{"formula": "AcCoAl(001) slab", "sg": "C2/m, monoclinic", "case": "NSP calculation", "xc": "r2SCAN meta-GGA", "surface energy σ [J/m^2]": 0.76}
{"formula": "PtMo2N3(20-21) slab", "sg": "P-6m2, hexagonal", "xc": "r2SCAN meta-GGA", "surface energy σ [J/m^2]": 2.37}
{"formula": "Mg3Ni2(100) slab", "sg": "P4132, cubic", "case": "NSP calculation", "xc": "r2SCAN meta-GGA", "surface energy σ [J/m^2]": 1.13}
{"formula": "BiIn2O3F3(101) slab", "sg": "Pnma, orthorhombic", "case": "another termination", "xc": "r²SCAN+rVV10", "remark": "may be polar", "surface energy σ [J/m^2]": 1.37}